Calculated properties

GAM predicts that LuAl (Pm-3m) (remark: without LO-TO splitting) has a highest Γ-point phonon frequency of 280 cm-1.
r²SCAN gives KLaHf2O6 (P4/mmm) a computed direct gap E<sub>g</sub>,dir of 4.279 eV.
rVV10 predicts that MgSnO<sub>3</sub> (P2<sub>1</sub>/m) (in the MgGeO<sub>3</sub> lattice) (remark: without LO-TO splitting) has a highest Γ-point phonon frequency of 777 cm-1.
HSE12 gives LaAuInGe<sub>2</sub> (I-4m2) (in the LaAuAgGe<sub>2</sub> lattice) a DOS near E<sub>F</sub> (about ±0.2 eV) of 0.353 states/eV per atom.